DFT results

1. Pcca BiGaO3(001) on Fd-3m Si(110): r²SCAN+rVV10 with HSE06 band edges valence band offset ΔEv (positive if lower in Si) -1.80 eV, conduction band offset ΔEc (positive if lower in Si) 0.0226 eV
2. AlInAs2(001) [P-4m2] [zincblende (100)] covered by LaOF(001) [P4/nmm], fit 3: r²SCAN+rVV10 with HSE06 band edges valence band offset ΔEv (positive if lower in AlInAs2) -2.85 eV, conduction band offset ΔEc (positive if lower in AlInAs2) 2.14 eV
3. BN(110) [F-43m] covered by TlCl(110) [Pm-3m]: r²SCAN+rVV10 with HSE06 band edges valence band offset ΔEv (positive if lower in BN) 1.02 eV, conduction band offset ΔEc (positive if lower in BN) -2.50 eV
4. BN(110) [F-43m] covered by CaMg2N2(0001) [P-3m1]: r²SCAN+rVV10 with HSE06 band edges valence band offset ΔEv (positive if lower in BN) 2.58 eV, conduction band offset ΔEc (positive if lower in BN) 0.0915 eV
5. GeAsSe(001) [Pnna] covered by In2O3(100) [Ia-3]: r²SCAN+rVV10 with HSE06 band edges valence band offset ΔEv (positive if lower in GeAsSe) -1.71 eV, conduction band offset ΔEc (positive if lower in GeAsSe) -1.38 eV
6. Gd3Ga5O12(110) [Ia-3d] covered by CdSe(110) [F-43m]: r²SCAN+rVV10 with HSE06 band edges (remark: 4f levels left out) valence band offset ΔEv (positive if lower in Gd3Ga5O12) 2.13 eV, conduction band offset ΔEc (positive if lower in Gd3Ga5O12) -1.68 eV
7. BaSnO3(100) [Pm-3m] covered by Ba2PCl(10-14) [R-3m]: r²SCAN+rVV10 with HSE06 band edges valence band offset ΔEv (positive if lower in BaSnO3) 2.62 eV, conduction band offset ΔEc (positive if lower in BaSnO3) 1.85 eV
8. Ba3As2O8(0001) [R-3m] covered by ZnPdF6(0001) [R-3]: r²SCAN+rVV10 with HSE06 band edges valence band offset ΔEv (positive if lower in Ba3As2O8) -1.47 eV, conduction band offset ΔEc (positive if lower in Ba3As2O8) -3.84 eV
9. HfZrO4(001) [P21] [ferroelectric hafnia (100)] covered by ZrO2(100) [Pca21]: r²SCAN+rVV10 with HSE06 band edges valence band offset ΔEv (positive if lower in HfZrO4) 0.0587 eV, conduction band offset ΔEc (positive if lower in HfZrO4) -0.160 eV
10. I41/amd ZrSiO4(100) on P3121 Te(10-10): r²SCAN+rVV10 with HSE06 band edges valence band offset ΔEv (positive if lower in Te) -3.50 eV, conduction band offset ΔEc (positive if lower in Te) 2.58 eV
11. MoS2(0001) [P63/mmc] covered by SrAl4O7(110) [C2/c]: r²SCAN+rVV10 with HSE06 band edges valence band offset ΔEv (positive if lower in MoS2) -1.11 eV, conduction band offset ΔEc (positive if lower in MoS2) 3.03 eV
12. Pnma PrScO3(100) on F-43m GaAs(110): r²SCAN+rVV10 with HSE06 band edges (remark: 4f levels left out) valence band offset ΔEv (positive if lower in GaAs) -3.26 eV, conduction band offset ΔEc (positive if lower in GaAs) 1.50 eV
13. Pnma TlAgTe(100) on C2/m As2Te3(100): r²SCAN+rVV10 with HSE06 band edges valence band offset ΔEv (positive if lower in As2Te3) 0.335 eV, conduction band offset ΔEc (positive if lower in As2Te3) 0.549 eV
14. BaTiO3(11-20) [R3m] covered by Cu3TaS4(110) [P-43m]: r²SCAN+rVV10 with HSE06 band edges valence band offset ΔEv (positive if lower in BaTiO3) 2.40 eV, conduction band offset ΔEc (positive if lower in BaTiO3) 1.58 eV
15. P2/c InNbO4(11-1) on P63mc CdSe(10-10): r²SCAN+rVV10 with HSE06 band edges valence band offset ΔEv (positive if lower in CdSe) -2.21 eV, conduction band offset ΔEc (positive if lower in CdSe) 1.21 eV
16. Te2SO7(010) [Pmn21] covered by Ba5Sb4(001) [Cmce]: r²SCAN+rVV10 with HSE06 band edges valence band offset ΔEv (positive if lower in Te2SO7) 3.24 eV, conduction band offset ΔEc (positive if lower in Te2SO7) -0.872 eV
17. ZnO(0001)B [P63mc] covered by WS2(0001) [P63/mmc], fit 2: r²SCAN+rVV10 with HSE06 band edges valence band offset ΔEv (positive if lower in ZnO) 0.259 eV, conduction band offset ΔEc (positive if lower in ZnO) -0.759 eV
18. CaS(100) [Fm-3m] covered by InGaO3(0001) [P63/mmc]: r²SCAN+rVV10 with HSE06 band edges valence band offset ΔEv (positive if lower in CaS) -1.98 eV, conduction band offset ΔEc (positive if lower in CaS) -2.08 eV
19. SnO(001) [P4/nmm] covered by CaF2(110) [Fm-3m]: r²SCAN+rVV10 with HSE06 band edges valence band offset ΔEv (positive if lower in SnO) -4.48 eV, conduction band offset ΔEc (positive if lower in SnO) 4.77 eV
20. ScAlN2(010) [Pmc21] [wurtzite (10-10)] covered by BiGaO3(100) [Pcca]: r²SCAN+rVV10 with HSE06 band edges valence band offset ΔEv (positive if lower in ScAlN2) -0.423 eV, conduction band offset ΔEc (positive if lower in ScAlN2) -1.69 eV
21. BaSnO3(110) [Pm-3m] covered by GdAlO3(001) [Pnma], fit 2: r²SCAN+rVV10 with HSE06 band edges (remark: 4f levels left out) valence band offset ΔEv (positive if lower in BaSnO3) -0.0634 eV, conduction band offset ΔEc (positive if lower in BaSnO3) 4.19 eV
22. LaInO3(100) [Pnma] covered by BP(110) [F-43m]: r²SCAN+rVV10 with HSE06 band edges valence band offset ΔEv (positive if lower in LaInO3) 1.92 eV, conduction band offset ΔEc (positive if lower in LaInO3) -0.477 eV
23. P-3m1 Rb2PtC2(10-10) on Cmc21 Bi2SiO5(110), fit 2: r²SCAN+rVV10 with HSE06 band edges valence band offset ΔEv (positive if lower in Bi2SiO5) 1.96 eV, conduction band offset ΔEc (positive if lower in Bi2SiO5) -0.293 eV
24. P4/nmm PbClF(001) on P63/mmc Li3P(10-11): r²SCAN+rVV10 with HSE06 band edges valence band offset ΔEv (positive if lower in Li3P) -2.83 eV, conduction band offset ΔEc (positive if lower in Li3P) 0.170 eV
25. Imma SiB3(010) on Pn-3m Cu2O(110): r²SCAN+rVV10 with HSE06 band edges valence band offset ΔEv (positive if lower in Cu2O) -0.0388 eV, conduction band offset ΔEc (positive if lower in Cu2O) 0.198 eV
26. R-3m Cs2O(0001) on P63/mmc MoSe2(0001): r²SCAN+rVV10 with HSE06 band edges valence band offset ΔEv (positive if lower in MoSe2) 0.518 eV, conduction band offset ΔEc (positive if lower in MoSe2) 1.38 eV
27. BeSe(100) [F-43m] covered by FeS2(100) [Pa-3], fit 2: r²SCAN+rVV10 with HSE06 band edges valence band offset ΔEv (positive if lower in BeSe) -0.634 eV, conduction band offset ΔEc (positive if lower in BeSe) -1.73 eV
28. WSe2(0001) [P63/mmc] covered by Lu2SiO5(20-1) [C2/c]: r²SCAN+rVV10 with HSE06 band edges valence band offset ΔEv (positive if lower in WSe2) -2.34 eV, conduction band offset ΔEc (positive if lower in WSe2) 2.76 eV
29. P-3m1 CaMg2Sb2(0001) on P4mm BaTiO3(100): r²SCAN+rVV10 with HSE06 band edges valence band offset ΔEv (positive if lower in BaTiO3) 3.38 eV, conduction band offset ΔEc (positive if lower in BaTiO3) 1.27 eV
30. Pbca HfO2(011) on Fm-3m Rb2Se(111): r²SCAN+rVV10 with HSE06 band edges valence band offset ΔEv (positive if lower in Rb2Se) -2.09 eV, conduction band offset ΔEc (positive if lower in Rb2Se) 1.29 eV
31. P2/c ZnWO4(110) on Cmc21 BaMgF4(010), fit 2: r²SCAN+rVV10 with HSE06 band edges valence band offset ΔEv (positive if lower in BaMgF4) 2.50 eV, conduction band offset ΔEc (positive if lower in BaMgF4) -2.61 eV
32. Fm-3m NaI(110) on P212121 Ag2GeO3(011), fit 2: r²SCAN+rVV10 with HSE06 band edges valence band offset ΔEv (positive if lower in Ag2GeO3) -0.118 eV, conduction band offset ΔEc (positive if lower in Ag2GeO3) 3.11 eV